First-principles data

rev-vdW-DF2 run on OOH on CO-precovered Rh(111) (9.9 CO/nm²), cell cross-section 1.01 nm^2 (remark: this method missed its lab check on clean surfaces; an adsorbed state may be short-lived) finished: energy of formation from H₂O(g) and H₂(g) = 3.48 eV
rev-vdW-DF2 run on HCO adsorbed on Ir(211) precovered with 1.6 acac per nm², 1.82 nm² cell, acac: acetylacetonate (remark: this method missed its lab check on clean surfaces; the layer has a lower arrangement that the search missed; the search may have missed a lower arrangement of the layer) finished: formation energy relative to CH₄(g), H₂O(g) and H₂(g) = 0.69 eV